Relaxed structures from a DFT study of these cases:
- a 2-atom Ni cluster on TiN(111), with a full layer of F in the places of the next N
- a single Ni adatom on TiN(111), with a full layer of F in the places of the next N
- a 3-atom Ni cluster on TiN(111), with a full layer of F in the places of the next N
- a 4-atom Ni cluster on TiN(111), with a full layer of F in the places of the next N
- a 5-atom Ni cluster on TiN(111), with a full layer of F in the places of the next N
- a 6-atom Ni cluster on TiN(111), with a full layer of F in the places of the next N

They can include metastable forms and reference structures, such as a clean host or a free molecule. Learned potentials proposed many of the starting structures, and made any amorphous part.

A slab (F12N36Ni2O12Ti48, net moment 2.1 μB), relaxed in RPBE with the first 48 atoms held:
110
Lattice="10.3475 0 0 -5.1737 8.9612 0 0 0 27.9" pbc="T T F"
O 1.725 0 2
O 6.898 0 2
O -0.862 1.494 2
O 4.311 1.494 2
O 1.725 2.987 2
O 6.898 2.987 2
O -0.862 4.481 2
O 4.311 4.481 2
O -3.449 5.974 2
O 1.725 5.974 2
O -0.862 7.468 2
O 4.311 7.468 2
Ti 3.449 0 2.95
Ti 8.623 0 2.95
Ti 0.862 1.494 2.95
Ti 6.036 1.494 2.95
Ti -1.725 2.987 2.95
Ti 3.449 2.987 2.95
Ti 0.862 4.481 2.95
Ti 6.036 4.481 2.95
Ti -1.725 5.974 2.95
Ti 3.449 5.974 2.95
Ti -4.312 7.468 2.95
Ti 0.862 7.468 2.95
N 0 0 4.17
N 5.174 0 4.17
N 2.587 1.494 4.17
N 7.761 1.494 4.17
N 0 2.987 4.17
N 5.174 2.987 4.17
N -2.587 4.481 4.17
N 2.587 4.481 4.17
N 0 5.974 4.17
N 5.174 5.974 4.17
N -2.587 7.468 4.17
N 2.587 7.468 4.17
Ti 1.725 0 5.389
Ti 6.898 0 5.389
Ti -0.862 1.494 5.389
Ti 4.311 1.494 5.389
Ti 1.725 2.987 5.389
Ti 6.898 2.987 5.389
Ti -0.862 4.481 5.389
Ti 4.311 4.481 5.389
Ti -3.449 5.974 5.389
Ti 1.725 5.974 5.389
Ti -0.862 7.468 5.389
Ti 4.311 7.468 5.389
N 3.449 0 6.668
N 8.627 0 6.659
N 0.86 1.491 6.658
N 6.034 1.496 6.658
N -1.724 2.987 6.668
N 3.453 2.987 6.658
N 0.861 4.484 6.657
N 6.034 4.478 6.658
N -1.721 5.974 6.658
N 3.449 5.974 6.668
N -4.314 7.471 6.657
N 0.86 7.465 6.658
Ti 5.186 0.001 7.926
Ti 2.58 1.504 7.92
Ti 7.754 1.484 7.922
Ti 0.014 2.989 7.92
Ti 5.175 2.986 7.923
Ti -2.593 4.491 7.924
Ti 2.58 4.471 7.925
Ti 0.001 5.973 7.924
Ti 5.187 5.974 7.922
Ti -2.595 7.457 7.92
Ti 2.58 7.478 7.92
Ti -5.172 8.96 7.928
N 6.898 0.001 9.102
N 1.725 2.987 9.103
N -3.449 5.975 9.103
N 1.713 0 9.176
N 4.318 1.503 9.181
N 9.49 1.483 9.184
N 6.887 2.988 9.178
N -0.857 4.49 9.179
N 4.316 4.472 9.182
N 1.713 5.973 9.178
N -0.855 7.459 9.183
N 4.317 7.478 9.181
Ti 3.443 0.002 10.271
Ti 6.07 1.443 10.278
Ti 0.896 1.544 10.277
Ti -1.726 2.989 10.271
Ti 3.389 2.983 10.276
Ti 0.891 4.429 10.276
Ti 6.068 4.531 10.276
Ti -1.785 5.975 10.276
Ti 3.446 5.978 10.271
Ti -4.279 7.418 10.277
Ti 0.9 7.518 10.278
Ti 3.385 8.958 10.279
F 0.003 0 11.511
F 5.174 2.988 11.515
F 0.001 5.973 11.515
F 5.156 -0.001 11.598
F 2.596 1.48 11.609
F 7.77 1.512 11.606
F -0.016 2.989 11.605
F -2.578 4.468 11.61
F 2.596 4.493 11.605
F 5.158 5.972 11.604
F 2.596 7.449 11.612
F -2.578 7.48 11.606
Ni 7.982 1.098 15.502
Ni 2.798 7.949 15.491

A slab (F12N36Ni2O12Ti48, net moment 2.2 μB), relaxed in RPBE with the first 48 atoms held:
110
Lattice="10.3475 0 0 -5.1737 8.9612 0 0 0 27.9" pbc="T T F"
O 1.725 0 2
O 6.898 0 2
O -0.862 1.494 2
O 4.311 1.494 2
O 1.725 2.987 2
O 6.898 2.987 2
O -0.862 4.481 2
O 4.311 4.481 2
O -3.449 5.974 2
O 1.725 5.974 2
O -0.862 7.468 2
O 4.311 7.468 2
Ti 3.449 0 2.95
Ti 8.623 0 2.95
Ti 0.862 1.494 2.95
Ti 6.036 1.494 2.95
Ti -1.725 2.987 2.95
Ti 3.449 2.987 2.95
Ti 0.862 4.481 2.95
Ti 6.036 4.481 2.95
Ti -1.725 5.974 2.95
Ti 3.449 5.974 2.95
Ti -4.312 7.468 2.95
Ti 0.862 7.468 2.95
N 0 0 4.17
N 5.174 0 4.17
N 2.587 1.494 4.17
N 7.761 1.494 4.17
N 0 2.987 4.17
N 5.174 2.987 4.17
N -2.587 4.481 4.17
N 2.587 4.481 4.17
N 0 5.974 4.17
N 5.174 5.974 4.17
N -2.587 7.468 4.17
N 2.587 7.468 4.17
Ti 1.725 0 5.389
Ti 6.898 0 5.389
Ti -0.862 1.494 5.389
Ti 4.311 1.494 5.389
Ti 1.725 2.987 5.389
Ti 6.898 2.987 5.389
Ti -0.862 4.481 5.389
Ti 4.311 4.481 5.389
Ti -3.449 5.974 5.389
Ti 1.725 5.974 5.389
Ti -0.862 7.468 5.389
Ti 4.311 7.468 5.389
N 3.451 0 6.659
N 8.623 0 6.667
N 0.861 1.497 6.658
N 6.034 1.491 6.657
N -1.721 2.987 6.659
N 3.45 2.987 6.667
N 0.862 4.478 6.658
N 6.034 4.483 6.658
N -1.724 5.974 6.668
N 3.453 5.974 6.658
N 0.861 7.47 6.658
N 6.034 7.466 6.657
Ti 0.011 0 7.92
Ti 5.174 0 7.923
Ti 2.581 1.485 7.923
Ti 7.753 1.503 7.923
Ti 0 2.989 7.927
Ti 5.185 2.986 7.924
Ti 2.581 4.491 7.921
Ti 7.755 4.47 7.918
Ti 0.011 5.972 7.924
Ti 5.177 5.976 7.927
Ti -2.594 7.476 7.926
Ti 2.582 7.458 7.924
N 1.724 0 9.111
N 6.898 2.987 9.109
N 1.724 5.974 9.111
N 6.888 0 9.176
N -0.861 1.507 9.181
N 4.317 1.484 9.177
N 1.715 2.987 9.175
N -0.856 4.472 9.18
N 4.323 4.488 9.181
N 6.887 5.975 9.178
N -0.859 7.472 9.18
N 4.316 7.459 9.176
Ti 3.396 0.004 10.276
Ti 0.891 1.447 10.276
Ti 6.063 1.538 10.275
Ti 3.446 2.985 10.271
Ti 8.569 2.99 10.276
Ti 6.065 4.436 10.275
Ti 0.894 4.524 10.275
Ti -1.727 5.974 10.269
Ti 3.395 5.975 10.275
Ti 0.893 7.426 10.274
Ti -4.289 7.516 10.275
Ti 3.448 8.959 10.27
F 5.174 0 11.518
F -0.004 2.989 11.52
F 5.178 5.972 11.521
F 10.332 0.001 11.599
F 2.594 1.506 11.603
F 7.77 1.486 11.6
F 5.163 2.991 11.599
F 2.596 4.468 11.6
F -0.02 5.972 11.596
F -2.578 7.449 11.601
F 2.595 7.48 11.602
F -2.58 4.494 11.736
Ni -2.51 4.52 13.952
Ni -2.371 4.486 16.06

A slab (F12N36Ni3O12Ti48, net moment 2.9 μB), relaxed in r2SCAN+rVV10 with the first 48 atoms held:
111
Lattice="10.3475 0 0 -5.1737 8.9612 0 0 0 27.9" pbc="T T F"
O 1.725 0 2
O 6.898 0 2
O -0.862 1.494 2
O 4.311 1.494 2
O 1.725 2.987 2
O 6.898 2.987 2
O -0.862 4.481 2
O 4.311 4.481 2
O -3.449 5.974 2
O 1.725 5.974 2
O -0.862 7.468 2
O 4.311 7.468 2
Ti 3.449 0 2.95
Ti 8.623 0 2.95
Ti 0.862 1.494 2.95
Ti 6.036 1.494 2.95
Ti -1.725 2.987 2.95
Ti 3.449 2.987 2.95
Ti 0.862 4.481 2.95
Ti 6.036 4.481 2.95
Ti -1.725 5.974 2.95
Ti 3.449 5.974 2.95
Ti -4.312 7.468 2.95
Ti 0.862 7.468 2.95
N 0 0 4.17
N 5.174 0 4.17
N 2.587 1.494 4.17
N 7.761 1.494 4.17
N 0 2.987 4.17
N 5.174 2.987 4.17
N -2.587 4.481 4.17
N 2.587 4.481 4.17
N 0 5.974 4.17
N 5.174 5.974 4.17
N -2.587 7.468 4.17
N 2.587 7.468 4.17
Ti 1.725 0 5.389
Ti 6.898 0 5.389
Ti -0.862 1.494 5.389
Ti 4.311 1.494 5.389
Ti 1.725 2.987 5.389
Ti 6.898 2.987 5.389
Ti -0.862 4.481 5.389
Ti 4.311 4.481 5.389
Ti -3.449 5.974 5.389
Ti 1.725 5.974 5.389
Ti -0.862 7.468 5.389
Ti 4.311 7.468 5.389
N 3.453 0.001 6.625
N 8.626 0.004 6.636
N 0.861 1.497 6.625
N 6.033 1.493 6.62
N -1.718 2.987 6.624
N 3.451 2.991 6.636
N 0.863 4.478 6.62
N 6.036 4.487 6.625
N -1.723 5.978 6.636
N 3.455 5.977 6.625
N -4.311 7.468 6.621
N 0.858 7.473 6.624
Ti 5.175 0.008 7.868
Ti 2.582 1.484 7.868
Ti 7.748 1.505 7.866
Ti 0.006 2.993 7.868
Ti 5.191 2.985 7.866
Ti 2.576 4.495 7.867
Ti 7.755 4.469 7.865
Ti 0.016 5.969 7.866
Ti 5.18 5.985 7.868
Ti -2.597 7.479 7.872
Ti 2.579 7.458 7.864
Ti -5.159 8.958 7.872
N 6.898 2.984 9.012
N 1.722 5.973 9.012
N -3.45 8.96 8.999
N 6.868 0.005 9.093
N -0.845 1.5 9.127
N 4.313 1.479 9.113
N 1.711 2.981 9.113
N -0.842 4.457 9.093
N 4.326 4.506 9.108
N 6.885 5.991 9.114
N -0.865 7.485 9.127
N 4.332 7.465 9.114
Ti 3.365 0.02 10.197
Ti 0.921 1.431 10.197
Ti 6.064 1.559 10.176
Ti 3.46 3.006 10.154
Ti 8.548 2.999 10.178
Ti 6.098 4.427 10.179
Ti 0.905 4.538 10.176
Ti -1.713 5.931 10.154
Ti 3.372 6.002 10.179
Ti 0.91 7.408 10.178
Ti -4.271 7.537 10.192
Ti 3.406 8.95 10.154
F 5.162 0.005 11.367
F 0.01 2.979 11.367
F 5.183 5.991 11.366
F 7.768 1.478 11.461
F 5.157 3.009 11.461
F -2.563 4.501 11.493
F 2.614 4.477 11.461
F -0.018 5.972 11.461
F 2.592 7.498 11.493
F 10.164 0.014 11.559
F 2.687 1.668 11.596
F -2.483 7.316 11.56
Ni 2.354 1.091 13.512
Ni -2.82 7.851 13.491
Ni -4.726 8.951 13.491

A slab (F12N36Ni3O12Ti48, net moment 2.9 μB), relaxed in r2SCAN+rVV10 with the first 48 atoms held:
111
Lattice="10.3475 0 0 -5.1737 8.9612 0 0 0 27.9" pbc="T T F"
O 1.725 0 2
O 6.898 0 2
O -0.862 1.494 2
O 4.311 1.494 2
O 1.725 2.987 2
O 6.898 2.987 2
O -0.862 4.481 2
O 4.311 4.481 2
O -3.449 5.974 2
O 1.725 5.974 2
O -0.862 7.468 2
O 4.311 7.468 2
Ti 3.449 0 2.95
Ti 8.623 0 2.95
Ti 0.862 1.494 2.95
Ti 6.036 1.494 2.95
Ti -1.725 2.987 2.95
Ti 3.449 2.987 2.95
Ti 0.862 4.481 2.95
Ti 6.036 4.481 2.95
Ti -1.725 5.974 2.95
Ti 3.449 5.974 2.95
Ti -4.312 7.468 2.95
Ti 0.862 7.468 2.95
N 0 0 4.17
N 5.174 0 4.17
N 2.587 1.494 4.17
N 7.761 1.494 4.17
N 0 2.987 4.17
N 5.174 2.987 4.17
N -2.587 4.481 4.17
N 2.587 4.481 4.17
N 0 5.974 4.17
N 5.174 5.974 4.17
N -2.587 7.468 4.17
N 2.587 7.468 4.17
Ti 1.725 0 5.389
Ti 6.898 0 5.389
Ti -0.862 1.494 5.389
Ti 4.311 1.494 5.389
Ti 1.725 2.987 5.389
Ti 6.898 2.987 5.389
Ti -0.862 4.481 5.389
Ti 4.311 4.481 5.389
Ti -3.449 5.974 5.389
Ti 1.725 5.974 5.389
Ti -0.862 7.468 5.389
Ti 4.311 7.468 5.389
N 8.622 0.005 6.62
N 0.864 1.498 6.634
N 6.04 1.492 6.624
N -1.726 2.989 6.621
N 3.447 2.993 6.62
N 0.866 4.484 6.625
N 6.041 4.484 6.636
N -1.726 5.979 6.63
N 3.451 5.974 6.619
N -4.302 7.469 6.626
N 0.863 7.469 6.636
N -1.727 8.957 6.621
Ti 5.159 0.005 7.872
Ti 2.6 1.492 7.867
Ti 7.764 1.5 7.865
Ti -0.011 2.999 7.867
Ti 5.169 2.978 7.86
Ti -2.571 4.481 7.877
Ti 2.595 4.49 7.865
Ti -0.009 5.967 7.874
Ti 5.172 5.985 7.872
Ti -2.578 7.471 7.877
Ti 2.601 7.464 7.863
Ti 5.167 8.954 7.864
N 4.316 1.501 8.999
N -0.863 4.479 9.021
N 4.299 7.464 9.001
N 6.91 0.014 9.11
N 9.47 1.499 9.093
N 1.731 3.001 9.111
N 6.91 2.976 9.106
N 4.292 4.483 9.092
N 1.738 5.962 9.104
N -0.882 7.464 9.135
N -3.437 8.951 9.108
N -3.429 5.986 9.152
Ti 3.495 0.091 10.167
Ti 0.849 1.486 10.169
Ti 5.96 1.508 10.179
Ti 3.503 2.929 10.177
Ti -1.678 3.025 10.172
Ti 0.801 4.482 10.177
Ti 6.001 4.458 10.16
Ti -1.662 5.911 10.199
Ti 3.488 6.032 10.175
Ti 0.876 7.471 10.162
Ti 5.932 7.495 10.17
Ti 3.511 8.907 10.178
F 7.765 1.49 11.357
F 2.597 4.478 11.359
F -2.659 7.603 11.445
F 0.018 0.024 11.496
F 2.567 1.502 11.46
F 0.022 2.969 11.478
F 5.183 3.01 11.493
F 5.203 5.96 11.471
F 2.575 7.485 11.458
F 0.015 8.939 11.473
F 7.649 4.33 11.553
F 0.222 5.999 11.594
Ni -2.399 7.13 13.406
Ni -2.403 4.932 13.475
Ni -0.496 6.031 13.49

A slab (F12N36Ni3O12Ti48, net moment 3 μB), relaxed in r2SCAN+rVV10 with the first 48 atoms held:
111
Lattice="10.3475 0 0 -5.1737 8.9612 0 0 0 27.9" pbc="T T F"
O 1.725 0 2
O 6.898 0 2
O -0.862 1.494 2
O 4.311 1.494 2
O 1.725 2.987 2
O 6.898 2.987 2
O -0.862 4.481 2
O 4.311 4.481 2
O -3.449 5.974 2
O 1.725 5.974 2
O -0.862 7.468 2
O 4.311 7.468 2
Ti 3.449 0 2.95
Ti 8.623 0 2.95
Ti 0.862 1.494 2.95
Ti 6.036 1.494 2.95
Ti -1.725 2.987 2.95
Ti 3.449 2.987 2.95
Ti 0.862 4.481 2.95
Ti 6.036 4.481 2.95
Ti -1.725 5.974 2.95
Ti 3.449 5.974 2.95
Ti -4.312 7.468 2.95
Ti 0.862 7.468 2.95
N 0 0 4.17
N 5.174 0 4.17
N 2.587 1.494 4.17
N 7.761 1.494 4.17
N 0 2.987 4.17
N 5.174 2.987 4.17
N -2.587 4.481 4.17
N 2.587 4.481 4.17
N 0 5.974 4.17
N 5.174 5.974 4.17
N -2.587 7.468 4.17
N 2.587 7.468 4.17
Ti 1.725 0 5.389
Ti 6.898 0 5.389
Ti -0.862 1.494 5.389
Ti 4.311 1.494 5.389
Ti 1.725 2.987 5.389
Ti 6.898 2.987 5.389
Ti -0.862 4.481 5.389
Ti 4.311 4.481 5.389
Ti -3.449 5.974 5.389
Ti 1.725 5.974 5.389
Ti -0.862 7.468 5.389
Ti 4.311 7.468 5.389
N 3.452 -0.001 6.624
N 8.623 -0.001 6.636
N 0.86 1.496 6.624
N 6.031 1.49 6.624
N -1.72 2.984 6.624
N 3.449 2.986 6.637
N 0.861 4.475 6.624
N 6.035 4.485 6.624
N -1.725 5.974 6.637
N 3.454 5.976 6.624
N 0.858 7.47 6.624
N 6.034 7.465 6.624
Ti 0.009 -0.001 7.872
Ti 5.17 -0.001 7.869
Ti 2.582 1.485 7.871
Ti 7.752 1.504 7.87
Ti 0.002 2.983 7.869
Ti 5.187 2.988 7.869
Ti 2.581 4.492 7.87
Ti 7.755 4.467 7.87
Ti 0.013 5.972 7.87
Ti 5.175 5.977 7.868
Ti -2.592 7.475 7.871
Ti 2.578 7.456 7.87
N 1.724 -0.001 8.993
N 6.898 2.987 9.014
N 1.724 5.974 9.015
N 6.868 0 9.097
N -0.845 1.5 9.118
N 4.308 1.474 9.117
N 1.709 2.975 9.117
N -0.848 4.454 9.097
N 4.326 4.505 9.098
N 6.883 5.986 9.118
N -0.866 7.486 9.118
N 4.329 7.46 9.118
Ti 3.363 0.001 10.197
Ti 0.907 1.419 10.197
Ti 6.065 1.56 10.179
Ti 3.465 3.014 10.155
Ti 8.551 2.98 10.178
Ti 6.079 4.422 10.178
Ti 0.905 4.539 10.179
Ti -1.708 5.943 10.154
Ti 3.377 5.982 10.178
Ti 0.892 7.402 10.178
Ti -4.269 7.542 10.198
Ti 3.414 8.96 10.154
F 5.156 0 11.372
F 0.009 2.972 11.372
F 5.182 5.989 11.372
F 7.762 1.469 11.472
F 5.152 2.996 11.472
F -2.567 4.494 11.472
F 2.606 4.466 11.472
F -0.022 5.963 11.471
F 2.588 7.491 11.472
F 2.679 1.654 11.58
F -2.495 7.305 11.578
F 4.987 8.96 11.578
Ni 2.356 1.094 13.504
Ni -2.818 7.859 13.501
Ni -4.72 8.957 13.502

A slab (F12N36Ni3O12Ti48, net moment 3 μB), relaxed in r2SCAN+rVV10 with the first 48 atoms held:
111
Lattice="10.3475 0 0 -5.1737 8.9612 0 0 0 27.9" pbc="T T F"
O 1.725 0 2
O 6.898 0 2
O -0.862 1.494 2
O 4.311 1.494 2
O 1.725 2.987 2
O 6.898 2.987 2
O -0.862 4.481 2
O 4.311 4.481 2
O -3.449 5.974 2
O 1.725 5.974 2
O -0.862 7.468 2
O 4.311 7.468 2
Ti 3.449 0 2.95
Ti 8.623 0 2.95
Ti 0.862 1.494 2.95
Ti 6.036 1.494 2.95
Ti -1.725 2.987 2.95
Ti 3.449 2.987 2.95
Ti 0.862 4.481 2.95
Ti 6.036 4.481 2.95
Ti -1.725 5.974 2.95
Ti 3.449 5.974 2.95
Ti -4.312 7.468 2.95
Ti 0.862 7.468 2.95
N 0 0 4.17
N 5.174 0 4.17
N 2.587 1.494 4.17
N 7.761 1.494 4.17
N 0 2.987 4.17
N 5.174 2.987 4.17
N -2.587 4.481 4.17
N 2.587 4.481 4.17
N 0 5.974 4.17
N 5.174 5.974 4.17
N -2.587 7.468 4.17
N 2.587 7.468 4.17
Ti 1.725 0 5.389
Ti 6.898 0 5.389
Ti -0.862 1.494 5.389
Ti 4.311 1.494 5.389
Ti 1.725 2.987 5.389
Ti 6.898 2.987 5.389
Ti -0.862 4.481 5.389
Ti 4.311 4.481 5.389
Ti -3.449 5.974 5.389
Ti 1.725 5.974 5.389
Ti -0.862 7.468 5.389
Ti 4.311 7.468 5.389
N 8.62 0.003 6.62
N 0.861 1.494 6.635
N 6.038 1.491 6.624
N 3.447 2.99 6.621
N 8.619 2.986 6.625
N 0.865 4.482 6.625
N 6.038 4.48 6.636
N -1.727 5.977 6.629
N 3.449 5.971 6.624
N -4.304 7.467 6.626
N 0.86 7.465 6.636
N -1.729 8.954 6.626
Ti 5.164 0.002 7.876
Ti 2.597 1.494 7.868
Ti 7.759 1.492 7.865
Ti -0.006 2.996 7.869
Ti 5.168 2.977 7.866
Ti -2.576 4.482 7.878
Ti 2.589 4.481 7.867
Ti -0.009 5.965 7.877
Ti 5.174 5.983 7.875
Ti -2.584 7.461 7.878
Ti 2.598 7.467 7.865
Ti 5.167 8.952 7.869
N 4.317 1.503 9.001
N -0.863 4.479 9.018
N 4.3 7.466 9.002
N 6.909 0.014 9.1
N 9.469 1.494 9.099
N 1.731 3.001 9.101
N 6.906 2.971 9.109
N 4.291 4.478 9.098
N -3.43 5.986 9.141
N 1.734 5.959 9.108
N -0.884 7.458 9.138
N -3.441 8.947 9.111
Ti 3.495 0.094 10.171
Ti 0.858 1.497 10.169
Ti 5.964 1.489 10.179
Ti 3.482 2.923 10.178
Ti -1.677 3.028 10.177
Ti 0.8 4.465 10.178
Ti 6.009 4.468 10.16
Ti -1.678 5.902 10.197
Ti 3.489 6.032 10.18
Ti 0.881 7.48 10.162
Ti 5.933 7.475 10.17
Ti 3.491 8.9 10.178
F 7.763 1.486 11.365
F 2.591 4.475 11.365
F 0.014 0.018 11.475
F 2.564 1.49 11.473
F 0.015 2.96 11.489
F 5.177 3.004 11.472
F 5.196 5.952 11.482
F 2.57 7.472 11.47
F -2.66 7.593 11.451
F 0.006 8.929 11.482
F 7.644 4.318 11.57
F 0.201 5.994 11.577
Ni -2.391 7.12 13.407
Ni -2.393 4.928 13.481
Ni -0.492 6.026 13.487

A slab (F12N36Ni3O12Ti48, net moment 2.7 μB), relaxed in r2SCAN+rVV10 with the first 48 atoms held:
111
Lattice="10.3475 0 0 -5.1737 8.9612 0 0 0 27.9" pbc="T T F"
O 1.725 0 2
O 6.898 0 2
O -0.862 1.494 2
O 4.311 1.494 2
O 1.725 2.987 2
O 6.898 2.987 2
O -0.862 4.481 2
O 4.311 4.481 2
O -3.449 5.974 2
O 1.725 5.974 2
O -0.862 7.468 2
O 4.311 7.468 2
Ti 3.449 0 2.95
Ti 8.623 0 2.95
Ti 0.862 1.494 2.95
Ti 6.036 1.494 2.95
Ti -1.725 2.987 2.95
Ti 3.449 2.987 2.95
Ti 0.862 4.481 2.95
Ti 6.036 4.481 2.95
Ti -1.725 5.974 2.95
Ti 3.449 5.974 2.95
Ti -4.312 7.468 2.95
Ti 0.862 7.468 2.95
N 0 0 4.17
N 5.174 0 4.17
N 2.587 1.494 4.17
N 7.761 1.494 4.17
N 0 2.987 4.17
N 5.174 2.987 4.17
N -2.587 4.481 4.17
N 2.587 4.481 4.17
N 0 5.974 4.17
N 5.174 5.974 4.17
N -2.587 7.468 4.17
N 2.587 7.468 4.17
Ti 1.725 0 5.389
Ti 6.898 0 5.389
Ti -0.862 1.494 5.389
Ti 4.311 1.494 5.389
Ti 1.725 2.987 5.389
Ti 6.898 2.987 5.389
Ti -0.862 4.481 5.389
Ti 4.311 4.481 5.389
Ti -3.449 5.974 5.389
Ti 1.725 5.974 5.389
Ti -0.862 7.468 5.389
Ti 4.311 7.468 5.389
N 3.451 0.001 6.634
N 8.627 0.001 6.624
N 0.863 1.493 6.622
N 6.035 1.497 6.625
N -1.724 2.988 6.634
N 3.454 2.989 6.625
N 0.862 4.485 6.623
N 6.034 4.478 6.623
N -1.722 5.974 6.624
N 3.45 5.976 6.634
N -4.314 7.471 6.623
N 0.861 7.467 6.623
Ti 0.002 0.005 7.868
Ti 5.188 0 7.873
Ti 2.584 1.505 7.871
Ti 7.755 1.483 7.872
Ti 0.013 2.986 7.87
Ti 5.177 2.987 7.872
Ti 2.582 4.473 7.871
Ti 7.752 4.489 7.871
Ti -0.001 5.977 7.868
Ti 5.184 5.973 7.872
Ti -2.592 7.457 7.869
Ti 2.58 7.479 7.873
N 1.725 2.987 9.031
N 6.897 5.974 9.03
N 1.725 8.96 9.035
N 1.705 0.001 9.092
N -0.854 1.485 9.103
N 4.324 1.501 9.114
N 6.887 2.983 9.108
N -0.851 4.497 9.097
N 4.32 4.469 9.102
N 1.712 5.979 9.099
N -0.857 7.458 9.103
N 4.315 7.481 9.104
Ti 0.892 1.543 10.176
Ti 6.066 1.455 10.176
Ti -1.709 3.006 10.154
Ti 3.391 2.993 10.178
Ti 0.901 4.435 10.177
Ti 6.065 4.531 10.176
Ti -1.783 5.978 10.177
Ti 3.448 5.97 10.172
Ti -4.281 7.417 10.177
Ti 0.894 7.503 10.172
Ti -1.754 8.954 10.153
Ti 3.401 8.958 10.174
F -0.002 0.004 11.375
F 5.177 2.984 11.381
F 0 5.979 11.375
F 2.608 1.47 11.464
F -0.021 2.992 11.458
F -2.572 4.453 11.464
F 2.598 4.497 11.461
F 5.157 5.976 11.453
F -2.576 7.49 11.467
F 2.597 7.456 11.46
F 7.86 1.559 11.563
F -0.101 8.913 11.552
Ni 5.401 0.379 13.475
Ni 7.316 1.481 13.482
Ni 6.407 0.836 15.371

A slab (F12N36Ni3O12Ti48, net moment 2.7 μB), relaxed in r2SCAN+rVV10 with the first 48 atoms held:
111
Lattice="10.3475 0 0 -5.1737 8.9612 0 0 0 27.9" pbc="T T F"
O 1.725 0 2
O 6.898 0 2
O -0.862 1.494 2
O 4.311 1.494 2
O 1.725 2.987 2
O 6.898 2.987 2
O -0.862 4.481 2
O 4.311 4.481 2
O -3.449 5.974 2
O 1.725 5.974 2
O -0.862 7.468 2
O 4.311 7.468 2
Ti 3.449 0 2.95
Ti 8.623 0 2.95
Ti 0.862 1.494 2.95
Ti 6.036 1.494 2.95
Ti -1.725 2.987 2.95
Ti 3.449 2.987 2.95
Ti 0.862 4.481 2.95
Ti 6.036 4.481 2.95
Ti -1.725 5.974 2.95
Ti 3.449 5.974 2.95
Ti -4.312 7.468 2.95
Ti 0.862 7.468 2.95
N 0 0 4.17
N 5.174 0 4.17
N 2.587 1.494 4.17
N 7.761 1.494 4.17
N 0 2.987 4.17
N 5.174 2.987 4.17
N -2.587 4.481 4.17
N 2.587 4.481 4.17
N 0 5.974 4.17
N 5.174 5.974 4.17
N -2.587 7.468 4.17
N 2.587 7.468 4.17
Ti 1.725 0 5.389
Ti 6.898 0 5.389
Ti -0.862 1.494 5.389
Ti 4.311 1.494 5.389
Ti 1.725 2.987 5.389
Ti 6.898 2.987 5.389
Ti -0.862 4.481 5.389
Ti 4.311 4.481 5.389
Ti -3.449 5.974 5.389
Ti 1.725 5.974 5.389
Ti -0.862 7.468 5.389
Ti 4.311 7.468 5.389
N 3.452 0.001 6.623
N 8.623 -0.001 6.634
N 0.86 1.495 6.625
N 6.034 1.492 6.623
N -1.721 2.986 6.623
N 3.448 2.988 6.634
N 0.862 4.477 6.624
N 6.034 4.486 6.625
N -1.724 5.974 6.633
N 3.453 5.974 6.627
N 0.862 7.471 6.625
N 6.034 7.464 6.625
Ti 5.175 0.004 7.869
Ti 2.582 1.485 7.871
Ti 7.753 1.5 7.87
Ti 0 2.988 7.869
Ti 5.182 2.989 7.872
Ti 2.582 4.492 7.876
Ti 7.757 4.472 7.87
Ti 0.012 5.971 7.871
Ti 5.171 5.98 7.875
Ti -2.591 7.476 7.872
Ti 2.585 7.457 7.874
Ti -5.166 8.954 7.877
N 1.727 0.007 9.023
N 6.905 2.975 9.016
N 1.72 5.975 9.032
N 6.884 0.002 9.103
N -0.857 1.505 9.102
N 4.317 1.482 9.098
N 1.713 2.989 9.103
N -0.855 4.468 9.097
N 4.317 4.5 9.118
N 6.885 5.974 9.109
N -0.86 7.479 9.097
N 4.32 7.454 9.121
Ti 3.39 0.008 10.178
Ti 8.624 0.014 10.163
Ti 0.894 1.446 10.18
Ti 6.058 1.546 10.177
Ti 3.449 2.978 10.17
Ti 8.566 2.996 10.178
Ti 6.088 4.403 10.162
Ti 0.883 4.527 10.177
Ti -1.72 5.967 10.17
Ti 3.377 5.972 10.173
Ti 0.868 7.424 10.163
Ti -4.265 7.537 10.17
F -0.002 2.988 11.371
F 0 8.96 11.377
F 2.597 1.513 11.461
F 7.769 1.475 11.457
F 5.159 3.004 11.469
F -2.585 4.501 11.469
F 2.595 4.464 11.461
F 5.247 5.934 11.457
F -0.012 5.984 11.466
F -2.578 7.449 11.459
F 5.149 8.957 11.461
F 2.514 7.543 11.563
Ni 4.814 6.014 13.403
Ni 2.926 7.16 13.48
Ni 4.013 6.694 15.327
